When orthorhombic BaPbMnSe₃ (space group Cmcm) is calculated with r2SCAN+rVV10, the average volume per atom is 29 Å3/atom.
When monoclinic MnGa₂Br₄Cl₄ (space group C2/m) is calculated with r2SCAN+U+rVV10, the energy above the convex hull is 7 meV per atom and the theoretical density is 3.44 g cm⁻³.
When Yb4As3 (space group I-43d) is calculated with r²SCAN, the wavelength at the reflectance minimum is 580 nm and the reflectivity at the dip is 24 %.
When Ca3InO (space group P63/mmc) is calculated with r²SCAN, the hyperbolic bandwidth is 0.00 eV and the average interband ε₂ between 800 and 2500 nm is 12.
When cubic PdAu₇ (space group Fm-3m) is calculated with r²SCAN, the volume-normalized absorption cross section of a small nanosphere in water (400–700 nm) is 27 μm²/μm³ and the volume-normalized absorption cross section of a small nanosphere in water (700–1350 nm) is 3.2 μm²/μm³.
We ran r²SCAN on orthorhombic SrPtGa₂Si (space group Imm2) and found that its Pt–Si nearest-neighbor distance is 2.47 angstrom, its Ga–Si nearest-neighbor distance is 2.52 angstrom and its Sr–Ga nearest-neighbor distance is 3.25 angstrom.
We ran r²SCAN on Zn2(O2)(SeO4)2 (space group P21/c) and found that its bulk-to-shear modulus ratio is 2.01, its longitudinal speed of sound is 3.14 km s⁻¹, its shear-wave speed cs is 1.72 km s⁻¹, its mean acoustic wave velocity is 1.91 km s⁻¹, its T_Debye is 233 K and its κ_min is 0.61 W/(m·K).
We ran r²SCAN on monoclinic HfTi₄Ta (space group C2/m) and found that its magnitude of e²qQ/h at the Ta site is 1043 MHz and its highest nuclear quadrupole resonance frequency of tantalum is 223 MHz.
When YNi4B (space group P6/mmm) is calculated with r²SCAN, the ΔHf is -0.5 eV atom⁻¹.
When orthorhombic La₃RuAu₂ (space group Cmmm) is calculated with r²SCAN, the bulk modulus B is 73 GPa.
When Sr3Ca3Ru4O14 (space group P1) is calculated with r²SCAN, the partial DOS of Sr 4d states at EF per eV and Sr atom is 0.019, the partial DOS of Ca 3d states at EF per eV and Ca atom is 0.023, the partial DOS of Ru 4d states at EF per eV and Ru atom is 0.77 and the partial DOS of O 2p states at EF per eV and O atom is 0.096.
When the 119Sn Mössbauer spectrum of monoclinic BeSnF₄ (space group P2₁/m) is calculated with r2SCAN+rVV10, the Sn Mössbauer shift δ (w.r.t. CaSnO₃ or SnO₂) is 3.86 mm/s, the quadrupole splitting (QS) at the Sn site is 1.47 mm/s, the Sn-site Vzz is -17.7 ×10²¹ V/m² and the η of the EFG at Sn is 0.12.
We ran r²SCAN on tetragonal YRhPdSi₂ (space group I-4m2) and found that its DOS(EF) is 0.54 per eV per atom.
When CuAgGa4 (space group P4/mmm) is calculated with r²SCAN, the elastic constant C11 is 119 GPa, the elastic constant C12 is 48.3 GPa, the elastic constant C13 is 66.7 GPa, the elastic constant C33 is 98.4 GPa, the elastic constant C44 is 37.2 GPa and the elastic constant C66 is 19.1 GPa.
We ran r2SCAN+rVV10 on orthorhombic CsCuHfTe₂S (space group Cmcm) and found that its average QTAIM atomic volume of Cs is 35.4 Å3, its average QTAIM atomic volume of Cu is 13.8 Å3, its average QTAIM atomic volume of Hf is 14.1 Å3, its average QTAIM atomic volume of Te is 40.3 Å3 and its average QTAIM atomic volume of S is 25.9 Å3.
When triclinic C₃₆H₃₄N₄O₄ (space group P-1) is calculated with r2SCAN+rVV10, the average volume per atom is 9 Å3/atom.
When orthorhombic La₂BiAs₃ (space group Imm2) is calculated with r2SCAN+rVV10, the elastic constant C44 is 20.6 GPa, the elastic constant C55 is 52.7 GPa and the elastic constant C66 is 22.4 GPa.
When monoclinic Sc₃Zn₂Al₂ (space group C2/m) is calculated with r²SCAN, the Im ε_inter at ħω = 0.5 eV is 49, the Im ε_inter at ħω = 0.75 eV is 41, the Im ε_inter at ħω = 1 eV is 36, the Im ε_inter at ħω = 1.25 eV is 31, the Im ε_inter at ħω = 1.5 eV is 25 and the Im ε_inter at ħω = 2 eV is 21.
We ran r²SCAN on cubic Nd₄MgRu (space group F-43m) and found that its interstitial electron count per f.u. is 0.03.
We ran r²SCAN on trigonal Cr₂C (dichromium carbide) (space group P-31m) and found that its average QTAIM atomic volume of Cr is 10.4 Å3 and its average QTAIM atomic volume of C is 10.5 Å3.
We ran r²SCAN on hexagonal CaNi₃ZnC (space group P6/mmm) and found that its elastic constant C11 is 220 GPa, its elastic constant C12 is 114 GPa, its elastic constant C13 is 66.1 GPa, its elastic constant C33 is 299 GPa and its elastic constant C44 is 55.2 GPa.
We ran r²SCAN on monoclinic LaAs₂P (space group Pm) and found that its real part ε1 of the complex permittivity for 633 nm light is 15 and its imaginary part of the dielectric constant at a wavelength of 633 nm is 11.
When monoclinic Tl₂YScS₄ (space group P2/m) is calculated with r2SCAN+rVV10, the average QTAIM atomic volume of Tl is 28.4 Å3, the average QTAIM atomic volume of Y is 14.2 Å3, the average QTAIM atomic volume of Sc is 10.4 Å3 and the average QTAIM atomic volume of S is 28.3 Å3.
When K2EuGeSe5 (space group P21/c) is calculated with r2SCAN+rVV10, the elastic constant C11 is 55.1 GPa, the elastic constant C12 is 13.3 GPa, the elastic constant C13 is 23.6 GPa, the elastic constant C22 is 52.8 GPa, the elastic constant C23 is 13.7 GPa and the elastic constant C33 is 48.2 GPa.